First-principles data

MgO₈S₂Sr (space group P-3m1), same cell size and shape as CaMgS₂O₈; DFT-r2SCAN; calculated band gap 6.95 eV
BaOSeZn (space group P6₃mc); GW (G0W0 from HSE06); calculated smallest direct gap 3.751 eV
AgF₆Na (space group R-3); DFT-HSE06; calculated band gap 3.62 eV
MgCdSeS (space group Cc); r2SCAN+D4; mean electronic relative permittivity 4.835; long-wavelength refractive index (mean over directions) 2.199
Cu6In2N (space group Fm-3m); PET-OMat-S (machine-learned potential) (remark: without LO-TO splitting); top optical phonon 374 cm⁻¹
Co₄Ge₄NbTa₃ (space group P-43m), [110] axis strained by +1%, remaining dimensions unchanged; DFT-HSE06 (remark: without LO-TO splitting); top optical phonon 321 cm⁻¹
Ba2SrCaS4 (space group P2/m); DFT-r2SCAN; calculated band gap 2.55 eV
Mg₃O₅Sr₂ (space group Immm); DFT-HSE06; calculated band gap 3.34 eV